DFT-r2SCAN predicts that a (111)-oriented surface of quaternary Heusler MnCoNiSn has a surface energy of 1.93 J m-2. DFT-r2SCAN predicts that a (10-10)-oriented surface of trigonal Al19 Ir8 Li9 [P-31m] has a surface energy of 1.43 J m-2. r2SCAN+rVV10 predicts that the (331) surface of Ba2Pa2O7 [Fd-3m] (remark: may be polar) has a surface energy of 1.28 J m-2. r2SCAN+rVV10 predicts that a (100)-oriented surface of alpha-tellurium(IV) oxide has a surface energy of 0.65 J m-2. r2SCAN+rVV10 gives a (001)-oriented surface of orthorhombic Bi1 Mn1 S4 Sb1 [Cmc2$_{1}$] a surface energy of 0.26 J m-2. DFT-r2SCAN gives a (30-32)-oriented surface of hexagonal Mg3 S1 Se2 [P6$_{3}$/mmc] a surface energy of 0.67 J m-2. DFT-r2SCAN predicts that a (110)-oriented surface of cubic bismuth platinate (Bi$_{2}$Pt$_{2}$O$_{7}$) [Fd-3m] has a surface energy of 1.11 J m-2. r2SCAN+D4 predicts that a (001)-oriented surface of monoclinic C$_{16}$H$_{17}$O$_{2}$N [P2$_{1}$] has a surface energy of 0.18 J m-2. DFT-r2SCAN gives a (01-15)-oriented surface of rhombohedral Al3 O6 Re1 [R-3] a surface energy of 1.72 J m-2. DFT-r2SCAN predicts that a (100)-oriented surface of monoclinic Co2 P1 Si1 [C2/m] (non-spin-polarized) has a surface energy of 1.70 J m-2. DFT-r2SCAN predicts that the (112) surface of PbGe7O16 [P1] (remark: may be polar) has a surface energy of 0.93 J m-2. DFT-r2SCAN gives a (0001)-oriented surface of rhombohedral Al3 Ge4 Ru8 Si3 [R-3m] a surface energy of 0.70 J m-2. DFT-r2SCAN gives the (100) surface of Hf3SnO7 [P21/c] a surface energy of 0.11 J m-2. DFT-r2SCAN predicts that the (201) surface of Li2Pt2Ga3Si [P-4m2] has a surface energy of 0.75 J m-2. r2SCAN+rVV10 predicts that the (001) surface of Ba2Ac2GeS3 [Pmma] has a surface energy of 0.43 J m-2. DFT-r2SCAN predicts that a (110)-oriented surface of B2 PdBe [Pm-3m] has a surface energy of 1.79 J m-2. DFT-r2SCAN predicts that a (123)-oriented surface of tetragonal Ag1 Li1 O8 Re2 [I-4] (remark: perhaps lowered by a distortion) has a surface energy of 0.18 J m-2. DFT-PBEsol gives a (331)-oriented surface of cubic Mg1 Rh2 Zr1 [Fm-3m] a surface energy of 2.10 J m-2. DFT-PBEsol gives a (101)-oriented surface of tetragonal Ge1 Mo1 Sb1 [P4/nmm] a surface energy of 0.81 J m-2. DFT-r2SCAN gives a (01-12)-oriented surface of rhombohedral Cs1 O6 Te2 [R-3m] a surface energy of 0.67 J m-2. DFT-r2SCAN predicts that a (110)-oriented surface of orthorhombic As2 Cs3 Er1 [Ibam] has a surface energy of 0.23 J m-2. DFT-r2SCAN gives a (20-1)-oriented surface of monoclinic F5 Ga1 Zn1 [C2/c] a surface energy of 0.54 J m-2. DFT-r2SCAN gives the (11-20) surface of Hf5Sb4 [P63/mcm] a surface energy of 0.89 J m-2. DFT-r2SCAN predicts that a (111)-oriented surface of cubic O7 Pa2 Pb2 [Fd-3m] (remark: perhaps lowered by a distortion) has a surface energy of 1.31 J m-2.